DFT results

Calculations on CdAs2 in Pna21 with r2SCAN+D4 yield an atomic volume of 27.1 Å^3/atom. With PET-OMAD, anharmonic (SCPH), static frequency at 300 K, on a structure that the potential relaxed and DFT didn't, we obtain for Zr4CN3 in P4/mmm (temperature: 300) a static ω(Γ) of the lowest optical branch at T = 300 K (SCPH, MLIP) of 136 cm^-1. With HSE06+TS (on r2SCAN+D4's structures), we obtain for CdAlCl4 in P-1 (scheme: MBD-FI, parts: layers) an E_exf (HSE06+TS) of 10.5 meV/Å^2. With r2SCAN meta-GGA, we obtain for LiZnGa in Pnma a width of the photon-energy interval showing hyperbolic behaviour of 0.00 eV, a CIE 1976 a,b chroma of 6, a L* value of 82, an a* (redness/greenness) of 0.00, a CIELAB b* of -6 and a minimum plasma energy over polarizations of 4.94 eV. Calculations on Ni2MnGa in I4/mmm with r2SCAN meta-GGA yield an atomic volume of 12.0 Å^3/atom. Calculations on AgCrGeS4 in Pm with r2SCAN meta-GGA yield a DOS effective mass of electrons mde of 0.73 m_e, an effective electron mass mn* in the direction of lowest mass of 0.67 m_e, a maximum directional electron effective mass of 0.90 m_e, a splitting between the lowest and next conduction bands at the conduction band minimum of 1.21 eV, a hole density-of-states effective mass of 2.22 m_e and a lowest hole effective mass in any crystal direction of 0.47 m_e. Calculations on Li2Pd3Cu2 in P-3m1 with r2SCAN meta-GGA yield a ρ_calc of 8.20 g/cm3, an energy relative to the most stable decomposition products of 52 meV/atom, an atomization energy per atom of 3.56 eV/atom and a density of states at the Fermi level of 0.36 per eV per atom. With DD-RSH-CAM, we obtain for AlF3 (aluminum trifluoride) in Fd-3m a theoretical VBM–CBM gap of 16.17 eV. As measured, AlF3 (R-3c) has a band gap of 11.0 eV (approximate value). Calculations on PbBr6 in C2/m with r2SCAN meta-GGA yield a theoretical VBM–CBM gap of 0.82 eV. Calculations on RbAlSi2O6 in C2221 with r2SCAN meta-GGA yield a magnetic moment per atom of 0.00 μB/atom. With r2SCAN meta-GGA, we obtain for Sn2(BF4)F3 in C2/c a magnetic moment per atom of 0.00 μB/atom. With time-dependent LDA, we obtain for LiAlO2 in P63mc a main EELS peak energy (TDDFT) of 24.0 eV. With r2SCAN meta-GGA, we obtain for Th6SiP7 in R3 a width of the photon-energy interval showing hyperbolic behaviour of 0.00 eV, a CIE 1976 a,b chroma of 4, a L* value of 72, an a* (redness/greenness) of 2, a CIELAB b* of -4 and a minimum plasma energy over polarizations of 1.72 eV. With r2SCAN meta-GGA, we obtain for Ac2O2Te in I4/mmm a r2SCAN high-frequency relative permittivity of 5.61. With r2SCAN meta-GGA, we obtain for RbK2Ag3Bi2 in R-3m an atomic volume of 32.9 Å^3/atom. Calculations on ordered K0.5Na0.5RhO2 in P2/m with r2SCAN meta-GGA yield a ΔEf of -1.28 eV/atom.